With HSE06, we obtain for V₃Rh₇(110) (C2/m, No. 12) (14.5 Å slab) a density of states N(E) averaged over approximately E_F ± 0.2 eV of 0.557 states/eV per atom. Calculations on a vanadium atom occupying a Si lattice site in X1-lanthanum monosilicate (1 out of 4) with r2SCAN+rVV10 yield a net μ_spin per cell of 1 Bohr magnetons and a maximum site-projected spin moment of 0.713 Bohr magnetons. With r2SCAN+SOC, we obtain for a Zn atom occupying an Ag lattice site (Zn_Ag) (site 6 of 7) in Pd₅Ag₇Sn₃Sb (Pm, No. 6) (1 out of 14) (remark: doubtful: it includes the strain energy of another functional's geometry) an energy of substitution of -0.3 eV. With PBEsol, we obtain for ZrIrPtZn (I4̄m2, No. 119) a formation enthalpy of -0.8 eV per atom. With HSE06, we obtain for a Bi atom occupying a Ti lattice site (Bi_Ti) in dimagnesium titanate (P4₁22, No. 91) (1 out of 4) a calculated largest energy gap near the Fermi level of 2.403 eV and a calculated HOMO-LUMO gap of 0.000 eV. Calculations on Fe3PtPdNi3 (P4mm) with HSE06 yield a density of states N(E) averaged over approximately E_F ± 0.4 eV of 0.368 states/eV per atom, a spin polarization near the Fermi level of -55.51 % and a maximum site-projected spin moment of 3.505 Bohr magnetons. Calculations on Zr₃W₃N₄(100) (C2, No. 5) (3.9 Å slab) with HSE12s yield a calculated band-gap energy of 0.0 eV. With LDA, we obtain for MgYAl₄(100) (Immm, No. 71) (6.7 Å slab) (remark: doubtful) a density of states N(E) averaged over approximately E_F ± 0.2 eV of 0.492 states/eV per atom. With PBEsol, we obtain for an Ag atom occupying a Mg lattice site (Ag_Mg) in MgFePd₆ (P4/mmm, No. 123) (1 out of 4) a unit-cell parameter a of 3.869 angstrom, a lattice constant c of 7.714 angstrom, a mean dopant–neighbour distance over the 12 closest atoms of 2.777 angstrom and a ΔV_atom/V_atom of 0.124 %. With HSE06, we obtain for a neutral Al-site vacancy (V_Al) in Y₂Fe₃Al (P6₃/mmc, No. 194) (36-atom supercell, referenced to the pure elements) (remark: doubtful: it includes the strain energy of another functional's geometry) a ΔE_f of 2.1 eV. With MS-PBEl, we obtain for ordered GaAs₀.₆Sb₀.₄(100) (I4̄m2, No. 119) (8.3 Å slab) (remark: doubtful: it includes the strain energy of another functional's geometry) a surface energy σ of 0.5 J/m2. Calculations on a neutral C antisite on the N site (C_N) in Nb₃CN₂ (Immm, No. 71) (30 atoms per supercell) with WC yield a density of states N(E) averaged over approximately E_F ± 0.4 eV of 0.395 states/eV per atom.